Relaxed structures from a DFT study of B substituting for Si at the coincidence interface of tetragonal MoSi2(110) with TiN(001)

They can include metastable forms and reference structures, such as a clean host or a free molecule. Learned potentials proposed many of the starting structures, and made any amorphous part.

A slab (BMo36N48Si71Ti48), relaxed in r2SCAN with the first 42 atoms held:
204
Lattice="9.0347 0 0 -2.2909 11.755 0 0 0 33.37" pbc="T T F"
N 0.235 2.967 12.846
N 6.382 5.885 12.843
N 3.549 8.816 12.843
N 0.661 11.734 12.846
Ti 1.741 4.432 12.917
N 0.354 5.9 12.868
N 3.402 5.889 12.88
Ti 1.939 7.334 12.92
Ti -1.043 7.367 12.92
N 0.542 8.801 12.868
N 6.528 8.812 12.88
Ti -0.845 10.269 12.917
Ti 4.832 4.366 12.992
Ti 7.868 4.489 12.969
Ti 2.062 10.212 12.969
Ti 5.098 10.335 12.992
Ti 4.453 1.366 13.128
Ti 7.769 1.58 13.128
N 3.169 2.985 13.073
N 6.285 2.974 13.062
N -2.274 11.716 13.073
N 3.646 11.727 13.062
Ti 4.965 7.35 13.192
Ti 1.593 1.473 13.319
Si 2.808 0.728 15.532
Si 0.379 2.218 15.532
Mo 2.753 3.388 15.46
Mo 7.155 3.435 15.546
Si 0.463 4.778 15.491
Si 2.681 6.053 15.543
Si 7.25 8.648 15.543
Si 0.433 9.923 15.491
Mo -1.858 11.313 15.46
Mo 2.775 11.266 15.546
Si 4.943 4.86 15.604
Si 7.207 6.079 15.554
Si 2.724 8.622 15.554
Si 4.988 9.841 15.604
Si 7.232 0.849 15.675
Si 4.99 2.097 15.675
Mo 0.448 7.35 15.706
Mo 4.965 7.35 15.801
N 1.593 1.473 6.526
N 1.776 4.408 6.538
N 4.787 4.405 6.546
N 7.796 4.406 6.53
N -1.058 7.35 6.527
N 1.954 7.352 6.527
N 4.965 7.351 6.494
N -0.88 10.293 6.538
N 2.135 10.295 6.53
N 5.143 10.296 6.546
N 4.609 1.474 6.563
N 7.612 1.472 6.563
Ti 3.01 0.012 6.715
Ti 6.024 0.009 6.737
Ti 9.03 0.007 6.733
Ti 0.176 2.934 6.715
Ti 3.191 2.939 6.733
Ti 6.197 2.937 6.737
Ti 0.357 5.873 6.689
Ti 3.375 5.879 6.695
Ti 6.377 5.875 6.691
Ti 0.539 8.828 6.689
Ti 3.553 8.826 6.691
Ti 6.555 8.822 6.695
N -0.002 0.009 8.731
N 3.007 0.005 8.704
N 6.019 0.007 8.74
Ti 1.593 1.473 8.709
N 0.179 2.941 8.704
N 3.188 2.937 8.731
N 6.202 2.939 8.74
Ti 1.784 4.413 8.734
Ti 4.787 4.408 8.745
Ti 7.793 4.406 8.713
N 0.357 5.878 8.665
N 3.376 5.88 8.685
N 6.379 5.879 8.68
Ti 1.952 7.344 8.714
Ti -1.057 7.357 8.714
Ti 4.965 7.351 8.668
N 0.538 8.823 8.665
N 3.551 8.822 8.68
N 6.554 8.822 8.685
Ti -0.888 10.288 8.734
Ti 2.138 10.296 8.713
Ti 5.143 10.293 8.745
Ti 4.612 1.475 8.763
Ti 7.609 1.471 8.763
Ti 0.01 0.03 10.844
Ti 3.002 0.033 10.815
Ti 0.184 2.913 10.815
Ti 3.177 2.916 10.845
Ti 0.354 5.874 10.782
Ti 3.423 5.909 10.821
Ti 6.372 5.891 10.813
N 1.954 7.344 10.836
N -1.058 7.357 10.836
N 4.965 7.351 10.835
Ti 0.542 8.828 10.782
Ti 3.558 8.81 10.813
Ti 6.507 8.792 10.821
Ti 5.998 0.01 10.877
N 1.593 1.473 10.877
N 4.605 1.479 10.937
N 7.617 1.467 10.937
Ti 6.224 2.936 10.877
N 1.788 4.415 10.852
N 4.79 4.394 10.89
N 7.801 4.41 10.863
N -0.892 10.287 10.852
N 2.129 10.292 10.863
N 5.14 10.307 10.889
Si 6.107 0.144 17.829
Si 1.582 0.164 17.77
Mo 3.84 1.46 17.796
Mo 8.382 1.487 17.796
Si 1.605 2.783 17.771
Si 6.116 2.802 17.83
Si -0.69 4.096 17.782
Si 3.817 4.074 17.781
Mo 1.577 5.361 17.829
Si -0.675 6.698 17.825
Si 1.572 8.001 17.825
Mo -0.681 9.339 17.826
Si 1.587 10.605 17.779
Si 6.114 10.627 17.779
Mo 6.103 5.362 17.858
Si 3.817 6.699 17.873
Si 6.11 7.999 17.875
Mo 3.828 9.338 17.858
Si 2.73 0.821 20.082
Si 7.255 0.83 20.084
Si 0.457 2.126 20.083
Si 4.968 2.118 20.084
Mo 2.717 3.421 20.07
Mo 7.24 3.422 20.077
Si 0.465 4.74 20.09
Si 4.974 4.744 20.087
Si 2.696 6.034 20.105
Si 7.217 6.039 20.095
Mo 0.449 7.35 20.088
Mo 4.964 7.349 20.102
Si 2.716 8.657 20.097
Si 7.239 8.667 20.092
Si 0.437 9.961 20.076
Si 4.955 9.957 20.083
Mo -1.82 11.279 20.068
Mo 2.692 11.279 20.076
Si 1.591 0.163 22.342
Si 6.108 0.162 22.342
Mo 3.849 1.474 22.336
Mo 8.37 1.474 22.336
Si 1.599 2.786 22.344
Si 6.11 2.788 22.344
Si -0.68 4.084 22.348
Si 3.833 4.086 22.348
Mo 6.1 5.386 22.337
Si 6.085 7.997 22.339
Mo -0.681 9.311 22.336
Mo 3.832 9.313 22.336
Si 1.581 10.615 22.345
Si 6.097 10.621 22.342
Mo 1.588 5.393 22.354
Si -0.667 6.701 22.351
Si 3.818 6.684 22.418
Si 1.575 7.994 22.353
Si 2.738 0.834 24.621
Si 7.256 0.828 24.621
Si 0.441 2.127 24.623
Si 4.958 2.122 24.619
Mo 7.224 3.434 24.581
Mo 2.714 3.457 24.582
Si 0.497 4.764 24.606
Si 4.93 4.792 24.614
Si 7.212 6.031 24.619
Mo 0.474 7.335 24.584
Mo 4.996 7.365 24.559
Si 2.734 8.592 24.614
Si 7.241 8.656 24.62
Si 0.434 9.944 24.618
Si 4.942 9.948 24.618
Mo -1.818 11.271 24.581
Mo 2.699 11.262 24.581
B 2.522 5.935 24.686
Si 3.77 6.65 26.617
Mo 1.588 5.396 26.728
Si 6.083 0.14 26.846
Mo 3.852 1.468 26.773
Mo 8.363 1.473 26.775
Si 1.619 2.8 26.849
Si 6.13 2.794 26.845
Si -0.719 4.077 26.837
Si 3.818 4.059 26.846
Mo 6.073 5.405 26.768
Si -0.652 6.709 26.848
Si 1.539 8.003 26.846
Si 6.062 7.987 26.848
Mo -0.684 9.308 26.768
Mo 3.835 9.278 26.769
Si 1.603 10.617 26.844
Si 1.561 0.155 26.852
Si 6.117 10.614 26.851

A slab (BMo36N48Si71Ti48), relaxed in r2SCAN with the first 42 atoms held:
204
Lattice="9.0347 0 0 -2.2909 11.755 0 0 0 33.37" pbc="T T F"
N 0.235 2.967 12.846
N 6.382 5.885 12.843
N 3.549 8.816 12.843
N 0.661 11.734 12.846
Ti 1.741 4.432 12.917
N 0.354 5.9 12.868
N 3.402 5.889 12.88
Ti 1.939 7.334 12.92
Ti -1.043 7.367 12.92
N 0.542 8.801 12.868
N 6.528 8.812 12.88
Ti -0.845 10.269 12.917
Ti 4.832 4.366 12.992
Ti 7.868 4.489 12.969
Ti 2.062 10.212 12.969
Ti 5.098 10.335 12.992
Ti 4.453 1.366 13.128
Ti 7.769 1.58 13.128
N 3.169 2.985 13.073
N 6.285 2.974 13.062
N -2.274 11.716 13.073
N 3.646 11.727 13.062
Ti 4.965 7.35 13.192
Ti 1.593 1.473 13.319
Si 2.808 0.728 15.532
Si 0.379 2.218 15.532
Mo 2.753 3.388 15.46
Mo 7.155 3.435 15.546
Si 0.463 4.778 15.491
Si 2.681 6.053 15.543
Si 7.25 8.648 15.543
Si 0.433 9.923 15.491
Mo -1.858 11.313 15.46
Mo 2.775 11.266 15.546
Si 4.943 4.86 15.604
Si 7.207 6.079 15.554
Si 2.724 8.622 15.554
Si 4.988 9.841 15.604
Si 7.232 0.849 15.675
Si 4.99 2.097 15.675
Mo 0.448 7.35 15.706
Mo 4.965 7.35 15.801
N 1.593 1.473 6.526
N 1.776 4.408 6.538
N 4.787 4.405 6.546
N 7.796 4.406 6.53
N -1.058 7.349 6.526
N 1.954 7.352 6.526
N 4.965 7.35 6.494
N -0.88 10.293 6.538
N 2.135 10.295 6.53
N 5.143 10.296 6.546
N 4.609 1.474 6.563
N 7.612 1.472 6.563
Ti 3.01 0.012 6.715
Ti 6.024 0.009 6.737
Ti 9.03 0.007 6.733
Ti 0.177 2.934 6.715
Ti 3.191 2.939 6.733
Ti 6.197 2.937 6.737
Ti 0.357 5.873 6.689
Ti 3.375 5.879 6.695
Ti 6.377 5.875 6.691
Ti 0.539 8.828 6.689
Ti 3.553 8.826 6.691
Ti 6.555 8.822 6.695
N -0.002 0.009 8.731
N 3.007 0.005 8.704
N 6.019 0.007 8.74
Ti 1.593 1.473 8.709
N 0.179 2.941 8.704
N 3.188 2.937 8.731
N 6.202 2.939 8.74
Ti 1.784 4.413 8.734
Ti 4.787 4.408 8.745
Ti 7.793 4.405 8.713
N 0.357 5.878 8.665
N 3.376 5.879 8.685
N 6.379 5.879 8.68
Ti 1.952 7.344 8.713
Ti -1.057 7.357 8.713
Ti 4.965 7.35 8.668
N 0.538 8.823 8.665
N 3.552 8.822 8.68
N 6.554 8.821 8.685
Ti -0.888 10.288 8.734
Ti 2.138 10.295 8.713
Ti 5.143 10.293 8.745
Ti 4.612 1.475 8.763
Ti 7.61 1.471 8.763
Ti 0.01 0.03 10.844
Ti 3.003 0.033 10.815
Ti 0.184 2.913 10.815
Ti 3.177 2.916 10.844
Ti 0.354 5.874 10.782
Ti 3.423 5.909 10.82
Ti 6.372 5.891 10.813
N 1.954 7.344 10.835
N -1.058 7.357 10.835
N 4.965 7.35 10.835
Ti 0.542 8.827 10.782
Ti 3.558 8.81 10.813
Ti 6.507 8.792 10.821
Ti 5.998 0.01 10.877
N 1.593 1.473 10.878
N 4.605 1.479 10.937
N 7.617 1.467 10.937
Ti 6.223 2.936 10.877
N 1.788 4.414 10.852
N 4.79 4.394 10.89
N 7.801 4.409 10.863
N -0.892 10.286 10.852
N 2.129 10.291 10.863
N 5.14 10.307 10.889
Si 6.105 0.143 17.828
Si 1.582 0.162 17.767
Mo 3.84 1.458 17.797
Mo 8.381 1.486 17.797
Si 1.605 2.783 17.767
Si 6.115 2.802 17.828
Si -0.692 4.097 17.778
Si 3.816 4.074 17.778
Mo 1.577 5.361 17.831
Si -0.676 6.699 17.825
Si 1.571 8.001 17.825
Mo -0.681 9.339 17.831
Si 1.587 10.604 17.778
Si 6.115 10.626 17.778
Mo 6.101 5.363 17.862
Si 3.818 6.7 17.871
Si 6.112 8 17.871
Mo 3.829 9.338 17.862
Si 2.729 0.819 20.074
Si 7.256 0.827 20.078
Si 0.459 2.126 20.07
Si 4.966 2.117 20.081
Mo 2.717 3.419 20.072
Mo 7.24 3.42 20.079
Si 0.457 4.738 20.082
Si 4.977 4.742 20.084
Si 2.69 6.033 20.095
Si 7.216 6.037 20.1
Mo 0.447 7.35 20.093
Mo 4.964 7.351 20.105
Si 2.713 8.661 20.096
Si 7.24 8.666 20.096
Si 0.437 9.96 20.083
Si 4.955 9.957 20.082
Mo -1.819 11.279 20.072
Mo 2.69 11.278 20.081
Si 1.597 0.16 22.343
Si 6.099 0.156 22.328
Mo 3.854 1.476 22.344
Mo 8.374 1.462 22.33
Si 1.592 2.785 22.339
Si 6.119 2.788 22.333
Si 3.827 4.093 22.342
Mo 1.574 5.388 22.341
Mo 6.093 5.388 22.347
Mo -0.68 9.314 22.347
Mo 3.834 9.314 22.348
Si 6.106 10.608 22.339
Si -0.694 4.071 22.372
Si -0.677 6.699 22.358
Si 3.845 6.701 22.357
Si 1.57 7.999 22.354
Si 6.088 7.994 22.36
Si 1.586 10.624 22.371
Si 7.361 0.736 24.499
Si 4.871 2.236 24.537
Si 0.455 2.126 24.636
Mo 2.691 3.443 24.585
Mo 7.221 3.413 24.576
Si 0.44 4.754 24.628
Si 2.689 6.041 24.62
Mo 4.968 7.341 24.591
Mo 0.442 7.356 24.588
Si 2.718 8.672 24.636
Si 7.237 8.655 24.64
Si 0.444 9.947 24.631
Mo -1.798 11.264 24.594
Mo 2.729 11.287 24.62
Si 2.747 0.828 24.656
Si 4.988 4.752 24.677
Si 7.203 6.009 24.656
Si 4.952 9.931 24.651
B 6.144 1.527 25.907
Mo 3.942 1.495 26.769
Mo 8.282 1.482 26.754
Mo 1.555 5.4 26.754
Mo 6.076 5.353 26.832
Mo -0.69 9.321 26.775
Mo 3.85 9.252 26.781
Si 1.551 0.173 26.888
Si 1.604 2.821 26.904
Si -0.692 4.083 26.873
Si 3.752 4.105 26.907
Si -0.658 6.717 26.87
Si 3.829 6.686 26.86
Si 6.072 7.916 26.87
Si 1.546 7.975 26.871
Si 1.58 10.618 26.875
Si 6.11 10.623 26.886
Si 3.774 11.723 27.224

A slab (BMo36N48Si71Ti48), relaxed in r2SCAN with the first 42 atoms held:
204
Lattice="9.0347 0 0 -2.2909 11.755 0 0 0 33.37" pbc="T T F"
N 0.235 2.967 12.846
N 6.382 5.885 12.843
N 3.549 8.816 12.843
N 0.661 11.734 12.846
Ti 1.741 4.432 12.917
N 0.354 5.9 12.868
N 3.402 5.889 12.88
Ti 1.939 7.334 12.92
Ti -1.043 7.367 12.92
N 0.542 8.801 12.868
N 6.528 8.812 12.88
Ti -0.845 10.269 12.917
Ti 4.832 4.366 12.992
Ti 7.868 4.489 12.969
Ti 2.062 10.212 12.969
Ti 5.098 10.335 12.992
Ti 4.453 1.366 13.128
Ti 7.769 1.58 13.128
N 3.169 2.985 13.073
N 6.285 2.974 13.062
N -2.274 11.716 13.073
N 3.646 11.727 13.062
Ti 4.965 7.35 13.192
Ti 1.593 1.473 13.319
Si 2.808 0.728 15.532
Si 0.379 2.218 15.532
Mo 2.753 3.388 15.46
Mo 7.155 3.435 15.546
Si 0.463 4.778 15.491
Si 2.681 6.053 15.543
Si 7.25 8.648 15.543
Si 0.433 9.923 15.491
Mo -1.858 11.313 15.46
Mo 2.775 11.266 15.546
Si 4.943 4.86 15.604
Si 7.207 6.079 15.554
Si 2.724 8.622 15.554
Si 4.988 9.841 15.604
Si 7.232 0.849 15.675
Si 4.99 2.097 15.675
Mo 0.448 7.35 15.706
Mo 4.965 7.35 15.801
B 4.635 1.486 5.351
N 1.775 4.414 6.534
N 7.797 4.412 6.52
N -1.057 7.349 6.53
N 1.957 7.353 6.532
N 4.966 7.35 6.502
N -0.876 10.287 6.53
N 5.151 10.291 6.538
N 1.58 1.469 6.553
N 7.634 1.475 6.596
Ti 3.14 2.966 6.632
N 4.794 4.428 6.578
N 2.129 10.274 6.56
Ti 3.805 11.753 6.627
Ti 0.01 0.018 6.737
N 4.609 1.474 6.734
Ti 0.173 2.924 6.72
Ti 6.266 2.992 6.658
Ti 0.35 5.868 6.689
Ti 3.392 5.894 6.698
Ti 6.374 5.888 6.692
Ti 0.544 8.811 6.692
Ti 3.542 8.816 6.692
Ti 6.564 8.825 6.694
Ti 0.653 11.706 6.655
N 0.004 0.013 8.732
N 6.027 0.008 8.726
Ti 1.619 1.486 8.712
Ti 4.62 1.479 8.684
N 0.18 2.938 8.706
N 3.188 2.939 8.722
N 6.212 2.946 8.725
Ti 1.792 4.415 8.736
Ti 4.776 4.383 8.741
Ti 7.797 4.411 8.715
N 0.358 5.878 8.667
N 3.383 5.882 8.685
N 6.377 5.878 8.682
Ti 1.945 7.338 8.717
Ti -1.053 7.357 8.716
Ti 4.977 7.36 8.674
N 0.543 8.824 8.668
N 3.549 8.822 8.68
N 6.555 8.821 8.687
Ti -0.894 10.275 8.739
Ti 2.154 10.32 8.706
Ti 5.138 10.293 8.742
N 0.71 11.753 8.692
Ti 7.591 1.461 8.772
Ti 0.008 0.031 10.843
Ti 3.006 0.032 10.823
Ti 0.187 2.912 10.814
N 1.793 4.412 10.847
Ti 0.354 5.867 10.779
Ti 3.423 5.908 10.821
Ti 6.369 5.888 10.813
N 1.956 7.345 10.838
N -1.058 7.357 10.839
N 4.965 7.35 10.835
Ti 0.547 8.83 10.783
Ti 3.561 8.813 10.811
Ti 6.507 8.796 10.816
N -0.887 10.289 10.85
Ti 5.995 0.011 10.926
N 1.596 1.472 10.88
N 4.607 1.478 10.926
N 7.618 1.468 10.94
Ti 3.183 2.92 10.889
Ti 6.227 2.936 10.909
N 4.793 4.395 10.886
N 7.8 4.408 10.86
N 2.131 10.295 10.861
N 5.138 10.309 10.88
Si 6.107 0.145 17.832
Si 1.582 0.164 17.773
Mo 3.84 1.459 17.797
Mo 8.381 1.487 17.796
Si 1.604 2.782 17.774
Si 6.114 2.801 17.833
Si -0.692 4.095 17.78
Si 3.816 4.073 17.781
Mo 1.577 5.361 17.826
Si -0.676 6.698 17.825
Si 1.571 8.002 17.823
Mo -0.681 9.34 17.826
Si 1.587 10.606 17.782
Si 6.114 10.628 17.781
Mo 6.101 5.362 17.857
Si 3.817 6.699 17.871
Si 6.113 8.002 17.87
Mo 3.828 9.339 17.857
Si 2.731 0.821 20.09
Si 7.254 0.829 20.092
Si 0.454 2.124 20.09
Si 4.967 2.117 20.089
Mo 2.716 3.419 20.07
Mo 7.238 3.422 20.075
Si 0.458 4.736 20.08
Si 4.975 4.739 20.087
Si 2.692 6.031 20.093
Si 7.216 6.037 20.096
Mo 0.446 7.351 20.085
Mo 4.964 7.352 20.096
Si 2.713 8.662 20.093
Si 7.238 8.669 20.094
Si 0.435 9.963 20.079
Si 4.955 9.961 20.083
Mo -1.82 11.279 20.069
Mo 2.691 11.279 20.079
Mo 3.856 1.475 22.35
Mo 8.374 1.462 22.338
Si 1.595 2.782 22.347
Si 6.115 2.781 22.347
Mo 1.581 5.392 22.328
Mo 6.092 5.393 22.335
Si -0.676 6.699 22.347
Si 3.846 6.696 22.348
Si 1.568 8.001 22.346
Mo -0.685 9.313 22.337
Mo 3.833 9.313 22.336
Si 1.577 10.622 22.35
Si 6.095 10.626 22.349
Si 1.591 0.164 22.353
Si 6.111 0.166 22.361
Si -0.688 4.075 22.368
Si 3.838 4.079 22.356
Si 6.087 8 22.35
Mo 7.264 3.447 24.543
Si 2.752 0.839 24.645
Si 0.444 2.119 24.643
Mo 2.706 3.441 24.58
Si 0.462 4.747 24.615
Si 2.699 6.037 24.608
Si 7.206 6.024 24.631
Mo 4.967 7.343 24.577
Mo 0.442 7.361 24.576
Si 2.714 8.661 24.615
Si 7.233 8.665 24.627
Si 0.426 9.963 24.636
Si 4.948 9.953 24.623
Mo -1.817 11.269 24.589
Mo 2.698 11.251 24.588
Si 7.24 0.855 24.67
Si 4.984 2.129 24.676
Si 5.001 4.709 24.66
Si 1.576 0.209 26.836
Mo 3.866 1.49 26.801
Mo 8.357 1.462 26.812
Si -0.694 4.067 26.818
Mo 1.562 5.415 26.752
Mo 6.08 5.359 26.806
Si -0.66 6.715 26.84
Si 3.836 6.69 26.832
Si 6.07 7.924 26.837
Si 1.544 7.986 26.84
Mo -0.701 9.326 26.785
Mo 3.842 9.267 26.764
Si 6.085 10.611 26.843
Si 6.097 0.101 26.895
Si 1.599 2.839 26.86
Si 3.782 4.099 26.88
Si 1.614 10.617 26.863

A slab (BMo36N48Si71Ti48), relaxed in r2SCAN with the first 42 atoms held:
204
Lattice="9.0347 0 0 -2.2909 11.755 0 0 0 33.37" pbc="T T F"
N 0.235 2.967 12.846
N 6.382 5.885 12.843
N 3.549 8.816 12.843
N 0.661 11.734 12.846
Ti 1.741 4.432 12.917
N 0.354 5.9 12.868
N 3.402 5.889 12.88
Ti 1.939 7.334 12.92
Ti -1.043 7.367 12.92
N 0.542 8.801 12.868
N 6.528 8.812 12.88
Ti -0.845 10.269 12.917
Ti 4.832 4.366 12.992
Ti 7.868 4.489 12.969
Ti 2.062 10.212 12.969
Ti 5.098 10.335 12.992
Ti 4.453 1.366 13.128
Ti 7.769 1.58 13.128
N 3.169 2.985 13.073
N 6.285 2.974 13.062
N -2.274 11.716 13.073
N 3.646 11.727 13.062
Ti 4.965 7.35 13.192
Ti 1.593 1.473 13.319
Si 2.808 0.728 15.532
Si 0.379 2.218 15.532
Mo 2.753 3.388 15.46
Mo 7.155 3.435 15.546
Si 0.463 4.778 15.491
Si 2.681 6.053 15.543
Si 7.25 8.648 15.543
Si 0.433 9.923 15.491
Mo -1.858 11.313 15.46
Mo 2.775 11.266 15.546
Si 4.943 4.86 15.604
Si 7.207 6.079 15.554
Si 2.724 8.622 15.554
Si 4.988 9.841 15.604
Si 7.232 0.849 15.675
Si 4.99 2.097 15.675
Mo 0.448 7.35 15.706
Mo 4.965 7.35 15.801
N 1.593 1.473 6.526
N 1.776 4.409 6.538
N 4.787 4.405 6.546
N 7.796 4.406 6.53
N -1.058 7.35 6.527
N 1.954 7.352 6.527
N 4.965 7.351 6.494
N -0.88 10.293 6.538
N 2.135 10.295 6.53
N 5.144 10.296 6.546
N 4.609 1.474 6.563
N 7.612 1.472 6.563
Ti 3.01 0.012 6.715
Ti 6.024 0.009 6.737
Ti 9.03 0.007 6.733
Ti 0.177 2.934 6.715
Ti 3.191 2.939 6.733
Ti 6.198 2.937 6.737
Ti 0.357 5.873 6.689
Ti 3.376 5.879 6.695
Ti 6.377 5.875 6.691
Ti 0.539 8.829 6.689
Ti 3.553 8.826 6.691
Ti 6.555 8.822 6.695
N -0.002 0.009 8.731
N 3.007 0.005 8.704
N 6.019 0.007 8.74
Ti 1.594 1.473 8.709
N 0.179 2.941 8.704
N 3.189 2.937 8.731
N 6.203 2.939 8.74
Ti 1.784 4.413 8.734
Ti 4.787 4.408 8.745
Ti 7.793 4.406 8.713
N 0.358 5.878 8.665
N 3.377 5.88 8.685
N 6.379 5.879 8.68
Ti 1.952 7.344 8.714
Ti -1.056 7.357 8.714
Ti 4.966 7.351 8.668
N 0.539 8.823 8.665
N 3.552 8.822 8.68
N 6.554 8.822 8.685
Ti -0.888 10.288 8.734
Ti 2.138 10.296 8.713
Ti 5.143 10.293 8.745
Ti 4.612 1.475 8.763
Ti 7.61 1.471 8.763
Ti 0.01 0.03 10.844
Ti 3.003 0.033 10.815
Ti 0.184 2.913 10.815
Ti 3.177 2.916 10.844
Ti 0.354 5.874 10.782
Ti 3.424 5.909 10.82
Ti 6.372 5.892 10.813
N 1.954 7.344 10.835
N -1.058 7.357 10.836
N 4.965 7.351 10.835
Ti 0.542 8.828 10.782
Ti 3.559 8.81 10.813
Ti 6.507 8.792 10.821
Ti 5.998 0.01 10.877
N 1.593 1.473 10.877
N 4.605 1.479 10.937
N 7.617 1.467 10.937
Ti 6.224 2.936 10.877
N 1.788 4.415 10.852
N 4.79 4.394 10.89
N 7.802 4.41 10.863
N -0.892 10.287 10.852
N 2.129 10.292 10.863
N 5.141 10.307 10.889
Si 6.107 0.144 17.83
Si 1.582 0.163 17.771
Mo 3.841 1.459 17.798
Mo 8.382 1.486 17.797
Si 1.605 2.782 17.77
Si 6.116 2.801 17.829
Si -0.691 4.096 17.779
Si 3.817 4.073 17.778
Mo 1.578 5.361 17.828
Si -0.675 6.699 17.824
Si 1.572 8.002 17.824
Mo -0.681 9.34 17.829
Si 1.588 10.605 17.78
Si 6.115 10.628 17.78
Mo 6.102 5.363 17.86
Si 3.819 6.7 17.871
Si 6.113 8.001 17.871
Mo 3.829 9.338 17.861
Si 2.732 0.821 20.087
Si 7.255 0.829 20.085
Si 0.457 2.124 20.083
Si 4.967 2.116 20.086
Mo 2.718 3.421 20.07
Mo 7.239 3.422 20.078
Si 0.463 4.739 20.076
Si 4.976 4.74 20.082
Si 2.694 6.033 20.092
Si 7.218 6.039 20.093
Mo 0.449 7.351 20.09
Mo 4.966 7.351 20.103
Si 2.714 8.662 20.096
Si 7.239 8.669 20.096
Si 0.435 9.962 20.081
Si 4.956 9.96 20.085
Mo -1.82 11.28 20.073
Mo 2.693 11.278 20.081
Si 6.108 0.163 22.349
Mo 3.854 1.473 22.345
Mo 8.373 1.471 22.338
Si 1.599 2.781 22.341
Si 6.113 2.78 22.346
Si -0.678 4.081 22.342
Si 3.835 4.076 22.344
Mo 1.582 5.39 22.337
Mo 6.099 5.388 22.341
Mo -0.684 9.314 22.346
Mo 3.835 9.311 22.346
Si 6.098 10.623 22.35
Si 1.593 0.164 22.35
Si -0.672 6.703 22.351
Si 3.846 6.699 22.354
Si 1.568 8.001 22.353
Si 6.088 8 22.358
Si 1.579 10.622 22.351
Si 2.754 0.836 24.645
Si 7.254 0.827 24.627
Si 0.451 2.118 24.62
Mo 2.707 3.435 24.582
Mo 7.236 3.429 24.579
Si 4.981 4.73 24.619
Si 0.468 4.75 24.613
Si 2.691 6.037 24.627
Si 7.208 6.03 24.625
Mo 4.971 7.337 24.597
Mo 0.441 7.353 24.59
Si 2.722 8.664 24.63
Si 7.238 8.669 24.642
Si 0.429 9.961 24.635
Si 4.953 9.95 24.634
Mo -1.818 11.276 24.596
Mo 2.701 11.263 24.589
Si 4.975 2.121 24.659
B 6.68 3.083 26.747
Mo 3.873 1.487 26.8
Mo 8.326 1.515 26.77
Mo 6.092 5.293 26.767
Mo 1.566 5.412 26.773
Mo -0.676 9.331 26.786
Mo 3.85 9.287 26.774
Si 6.092 0.129 26.868
Si 1.61 0.188 26.858
Si 1.622 2.801 26.867
Si -0.624 4.119 26.876
Si 3.779 4.083 26.857
Si -0.677 6.735 26.862
Si 3.865 6.688 26.873
Si 1.571 7.998 26.856
Si 6.083 7.959 26.88
Si 1.618 10.621 26.873
Si 6.109 10.648 26.875
